DFT results

With r²SCAN, we obtain for Y2MgRu intermetallic in Pnma a number of electrons in occupied 4d states per Y atom of 2.1, a DOS-weighted average of E − EF over occupied Y 4d states of -1.74 eV, a number of electrons in occupied 4d states per Ru atom of 7.7 and a DOS-weighted average of E − EF over occupied Ru 4d states of -1.89 eV. Calculations on potassium calcium plutonium oxide (K2CaPu3O12) in C2/m with r²SCAN shifted to the HSE06 gap yield a refractive index (589 nm, 28° from c) of 2.12, a nb(589 nm) of 2.30 and a real part of the refractive index at 589 nm with the electric field 57° off the a axis of 2.33. Calculations on Ti2WSn intermetallic in P4/mmm with r²SCAN yield a density of states at the Fermi level of 0.59 per eV per atom. With HSE, we obtain for BiNiNpO6 in P-31c a computed energy band gap of 1.79 eV. Calculations on yttrium scandium antimonide (Y4ScSb5) in I4/m with r²SCAN+rVV10 yield an elastic tensor component C16 of 20.0 GPa. With r²SCAN, we obtain for yttrium scandium sulfide (YSc3S4) in Cmmm a volume per atom of 18.6 Å3/atom. Calculations on zirconium rhodium boride (Zr2Rh6B) in Fm-3m with r²SCAN yield a plasma frequency of 4.76 eV, an rms Fermi velocity ⟨v_F²⟩^(1/2) of 4.27 ×10⁵ m/s and a figure of merit ρ0λ of 10.2 ×10⁻¹⁶ Ω m². Calculations on RbLuCuTe3 in Cmcm with r²SCAN+rVV10 yield a number of electrons in occupied 4p states per Rb atom of 6.0, a DOS-weighted average of E − EF over occupied Rb 4p states of -11.08 eV, a number of electrons in occupied 5d states per Lu atom of 2.1, a number of electrons in occupied 4f states per Lu atom of 14, a DOS-weighted average of E − EF over occupied Lu 4f states of -4.61 eV and a number of electrons in occupied 3d states per Cu atom of 9.7.